Calculated properties

We ran r2SCAN on CaNp<sub>4</sub>O<sub>12</sub> (space group C2/m) and found that its enthalpy of formation is -3.15 eV per atom. We ran r2SCAN+rVV10 on Cs<sub>6</sub>PbSe<sub>4</sub> (space group P6<sub>3</sub>mc) and found that its enthalpy of formation is -1.25 eV per atom.